First-principles data

When YCr5Fe7 [#44] (-1% biaxial strain in the (001) plane) is calculated with PET-OMat-S (machine-learned potential), the mean atomic volume is 12 A^3/atom.